Computed values

At the DFT (r2SCAN) level, monoclinic In$_{3}$BN$_{2}$SbP (space group #8) shows a formation energy per atom of 0.04 eV atom⁻¹.
According to DFT (PBEsol), hexagonal Mo$_{4}$ZnInC$_{2}$ (space group #187) has an atomic volume of 13.6 Å³/atom.